Calculated properties

the gas-phase reaction CrO2(OiPr)2 → CrO2(OH)(OiPr) + propene was studied in transition-state theory on PBE0-D3(BJ) (remark: not checked against measurements), where its log10(k∞/s⁻¹) at 200 °C equals -10.1, its log10(k∞/s⁻¹) at 300 °C equals -5.9 and its log10(k∞/s⁻¹) at 400 °C equals -2.9.

the gas-phase reaction V(OiPr)4 → VH(OiPr)3 + Me2CO was studied in transition-state theory on ωB97M(2)//PBE0-D3(BJ) (remark: not checked against measurements; the saddle lies below the separated products), where its log10(k∞/s⁻¹) at 200 °C equals -6.8, its log10(k∞/s⁻¹) at 300 °C equals -3.2 and its log10(k∞/s⁻¹) at 400 °C equals -0.6.